Simulation summary

## KNaH2 [P4/mmm, tetragonal]
r²SCAN results
remark: doubtful: the cell and its end members may not have kept one structure
E_mix (ref. NaH and KH, both Fm-3m): 57.56 meV atom⁻¹